[r2SCAN+rVV10] Cd-doped orthorhombic Pbcn HfO2 with 6.25% of cation sites doped and charge-compensating O vacancies on 3.12% of O sites, zero pressure, one Hf30Cd2O62 SQS: average effective coordination number of Cd = 4.9, average bond length lav of Cd = 2.212 Å, average effective coordination number of Hf = 5.7, average bond length lav of Hf = 2.073 Å, average effective coordination number of O = 2.9, average bond length lav of O = 2.078 Å
[B2GP-PLYP-D3(BJ)//ωB97X-D3(BJ)] gas-phase dissociative ionization e⁻ + PhEt → C8H9 (SMILES C[CH]c1ccccc1) + H⁺ + 2 e⁻, parent molecule: ethylbenzene (remark: this method's mean absolute error is over its lab check's limit; spin-contaminated): reaction threshold energy from thermochemistry at 0 K = 17.34 eV
[RPA on r2SCAN's orbitals] additional sodium atom in the amorphous ZrO2 matrix, total charge +1, sample mean over the set of cells (remark: not checked against measurements; a learned potential made the glass; a lower path may be missing; from 1 of 3 cells): correction to the r2SCAN barrier for migrating 10 Å from the lowest-energy site = -0.06 eV
[LAK + Boltzmann transport with a constant mean free path] zirconium aluminum carbide (Zr3Al3C5) [P6_3/mmc], DFT-r2SCAN optimised crystal structure (remark: the same calculation in r2SCAN missed its lab check; so anisotropic that a polycrystal's value can lie far from the mean; numerically unsure, as it hardly conducts in one direction): Hall carrier concentration nH at 295 K (from the magnitude of the mean RH) = 1.16 ×10²² cm⁻³
[r2SCAN+rVV10] initially unpassivated copper (100) surface with hydrogen adsorbed to an areal density of 7.9 atoms/nm², reaction H(g) → H(surface), 1.01 nm^2 surface supercell (remark: this method missed its lab check; a rebuilt layer, which a real surface needn't reach): ΔEr averaged over coverage from 0 to this value = -2.60 eV
[ωB97M-V//ωB97X-D3(BJ)] gaseous SnCl2, name: tin dichloride: Cl 3p character of the orbital vacated on vertical ionization = 51 %, Sn 5s character of the orbital vacated on vertical ionization = 29 %, Sn 5p character of the orbital vacated on vertical ionization = 18 %, r_rms of the orbital vacated on vertical ionisation = 2.1 Å
[PW6B95-D3(BJ)//ωB97X-D3(BJ)] WHCl4···SiH3SiH2Cl product complex formed by gas-phase ligand exchange between WCl5 and Si2H6, multiplicity = 2 (remark: not checked against measurements; strong spin-orbit coupling is left out): relative enthalpy at 298 K (vs. separated reactants) = -25.0 kJ/mol
[r²SCAN] hafnium zirconium oxide (HfZrO4) [P2_1], P in an interstitial position, alloy with an ordered atomic arrangement (remark: the guest may have taken a host atom's site): P–Hf nearest-neighbour bond length for charge -3 = 2.37 Å
[ωB97M-V//ωB97X-D3(BJ)] gas-phase formation of InHF2 and SiH3SiH2F from InF3 and Si2H6 via ligand exchange (remark: not checked against measurements): 298 K reaction enthalpy = -103.5 kJ/mol, molar Gibbs energy change on reaction at 100 °C and a pressure of 1 bar = -110.9 kJ/mol, molar Gibbs energy change on reaction at 200 °C and a pressure of 1 bar = -112.9 kJ/mol, molar Gibbs energy change on reaction at 300 °C and a pressure of 1 bar = -114.9 kJ/mol, molar Gibbs energy change on reaction at 400 °C and a pressure of 1 bar = -117.0 kJ/mol
[PBEsol on r2SCAN+rVV10 geometries] substrate-free HfO2 film with a thickness of 8 cation layers, cut parallel to the (011) plane of the polar Pca21 crystal, polar c axis, F⁻ adsorption on the positive face and H⁺ adsorption on the negative face, 1 of each per 37 Å² surface cell (remark: not checked against measurements): γ_surf (mean of both faces, relative to the crystal and free HF at 0 K) = 1.03 J/m^2, relative energy ΔE taking the bulk m-phase (P21/c) and isolated HF at 0 K as zero = 357.4 meV per cation, polymorph energy of the bulk from which the slab was cut, measured from the monoclinic (P21/c) bulk = 60.0 meV per cation
[PBEsol + Boltzmann transport with a constant mean free path] Nb2GaC MAX phase, DFT-r2SCAN optimised crystal structure (remark: the same calculation in r2SCAN missed its lab check; a component's sign depends on the scattering that is assumed; so anisotropic that a polycrystal's value can lie far from the mean): ordinary RH at 295 K (H ∥ a, low-field limit, negative if electron-like) = -1.52 ×10⁻¹⁰ m³/C, low-field ordinary Hall coeff. (295 K, B ∥ c, n-type negative) = 1.01 ×10⁻¹⁰ m³/C, direction-averaged ordinary low-field Hall coefficient RH at 295 K (negative for electrons) = -0.677 ×10⁻¹⁰ m³/C
[r2SCAN+rVV10] wurtzite AlN with 16.7% Gd on the cation sublattice, (0001) layer biaxially strained by -2%, one Al40Gd8N48 quasirandom cell, no configurational averaging (remark: this method missed its lab check): in-plane optical dielectric constant (perpendicular to c) = 4.84, ε∞ parallel to c = 4.99
[rev-vdW-DF2] Pt2Si [I4/mmm], (101) surface, outer planes as cut: Pt/Si/Pt/Pt at depths of 0.0/0.8/1.7/3.3 Å, axes: 4.0 × 4.0 × 6.0 Å (remark: not checked against measurements): WF = 5.20 eV [measured: Pt2Si (I4/mmm): work function 5.6 eV (approximate mid-value of reported values)]
[r²SCAN] MnP-structured PtSi(010) dosed with 8.2 O atoms per nm² at random positions and annealed, averaged over 2 configurations, surface cell area 134 Å² (remark: not checked against measurements): k∥-conserving fraction of electron reflection = 0.52, fraction of electrons reflected into a different band = 0.45
[a mean-field microkinetic model on RPBE//rev-vdW-DF2 (worse than guessing on published processes)] thermal ALD of Ru on Ru(0001) from Ru(CH2CHCHCH2)(CO)3, then HI, then H2, doses: 10 Pa for 2 s then 100 Pa for 10 s then 100 Pa for 10 s, with 5 s purges (remark: this model missed its lab check; the precursor already loosens a ligand as it lands; the model has no sink for the precursor's carbon, so any that stays limits growth; no growth of Ru, with solid C favoured; that may be false, as this functional puts deposition too far uphill): net per-cycle Ru growth at 100 °C = 0.00 atoms/nm², net per-cycle Ru growth at 200 °C = 0.00 atoms/nm²
[one-shot HSE06 on r2SCAN+rVV10 orbitals and geometries] a free-standing (010) film of 6 cation layers cut from monoclinic (P21/c) ZrO2, with 2 × (O added as a peroxide) on each face per 27 Å² cell (remark: not checked against measurements): γ_surf (mean of both faces, relative to the crystal and free O2 at 0 K) = 1.55 J/m^2, relative energy ΔE taking the bulk m-phase (P21/c) and isolated O2 at 0 K as zero = 431.7 meV per cation, ΔE per O added as peroxide (from bare film + O2, ΔE < 0 favourable) = 0.212 eV, ionisation potential shift relative to the clean slab (measured from the bulk valence band maximum, averaged over the two faces) = 0.13 eV
[RPBE//r2SCAN+rVV10] clean (110) surface of tungsten, tris(cyclopentadienyl)lanthanum adsorbed, simulation cell cross-section 1.13 nm² (remark: not checked against measurements; crowded by its periodic images; the adsorbed molecule has a nearly broken bond): molecular ΔE_ads (negative for binding) = -0.53 eV
[r²SCAN] Al substitution for Si at the (110) TB in MnP-type NiSi, substitutional at a Si site 1.0 Å from the GB plane, one solute per 0.68 nm² (remark: not checked against measurements): solute binding energy relative to a substitutional site in bulk NiSi, negative if bound = 0.14 eV
[r2SCAN+rVV10] clean (111) surface of cubic bixbyite In2O3 following hydrogen adsorption to a coverage of 20.3 atoms/nm², 1.78 nm^2 surface supercell (remark: a rebuilt layer, which a real surface needn't reach; electrons probably enter the slab's conduction band, so it's sensitive to the cell and method): mean net atomic charge (Bader) of added H with 1 O neighbours = 0.60 e, ⟨d(H–O)⟩ for added H bonded to 1 O = 0.977 Å
[HSE06] 4H-SiC, H in an interstitial position neighboring a B dopant on a C site, 4H polytype, charge -1, spin 1/2, on the quasi-cubic site of C, about Cs symmetry, nucleus: Si with 1 H at 1.68 Å, 3 C at 1.87 to 1.90 Å and 1 B at 1.98 Å, 1.68 Å from the atom with the most spin (remark: this charge is never the stable one): spin-up minus spin-down electron count in the atom's Voronoi cell = 0.053 electrons, local s-channel spin population (PAW-sphere projection) = 0.005 electrons, Np↑ − Np↓ in the atom's PAW sphere = 0.013 electrons, atomic d spin population ρd (PAW sphere) = 0.015 electrons
[r²SCAN] Ti2N [P42/mnm], Co migration by the vacancy mechanism, on Ti's site, paired with a vacancy of Ti (remark: this method missed its lab check): Q at fixed vacancy concentration = 1.88 eV
[LC-ωPBE-D3(BJ)/SMD//B3LYP-D4] aqueous scission of the yttrium–oxygen bond in Y(OH)F(H2O)-OY(OH)2(H2O) (a molecular model for Y2O3) by HF in the presence of H3O⁺, 3 more waters included explicitly, 1 mol dm⁻³ etchant with its components already associated, metal first takes up the new ligand (remark: this method missed its lab check; includes the metal's uptake of water; the metal may hold too few waters; forms with a further bridge, which can be much lower, were left out): relative Gibbs energy of the pre-reactive complex (25 °C, separated reactants as zero) = -172.2 kJ/mol, free energy of the Y–F bond-forming transition state TS1 relative to the isolated reactants at 25 °C = -166.8 kJ/mol, intermediate free energy referenced to the free reactants (bond not yet broken, entering group other than water bonded to the metal, 25 °C) = -221.9 kJ/mol, Gibbs free energy change from the separated reactants to the product complex at 25 °C = -173.8 kJ/mol
[harmonic transition-state theory on RPBE//rev-vdW-DF2] the reaction CCHCHCCHC(C)O* → CCHCHCCHCC* + O* on Rh(211): log₁₀ of the forward rate constant kf (s⁻¹) at 200 °C = 2.6, log₁₀ of the forward rate constant kf (s⁻¹) at 300 °C = 4.5, log₁₀ of the forward rate constant kf (s⁻¹) at 400 °C = 5.8, common logarithm of the rate constant of the back reaction in s⁻¹ per site, at 300 °C and unit coverages = 1.7
[HSE06] interstitial H at the interface between SiO2 and Si0.75Ge0.25(110) strained to the Si lattice, 0.6 Å into the Si0.75Ge0.25 from interface 2, bonded to 1 O at charge +1, bonded to 1 Si at charge -1 (remark: one site in one model; one charge is only metastable; its depth differs with its charge; this method missed its lab check): trap energy ET − EV for the +1/0 transition, with respect to the Si0.75Ge0.25 valence band = 0.91 eV, (+1/0) charge transition level below the CBM of Si0.75Ge0.25 = -0.01 eV, Et − Ev (+1/0), a-SiO2 = 4.77 eV, depth of the (+1/0) defect level below the conduction band edge of amorphous SiO2 = 2.70 eV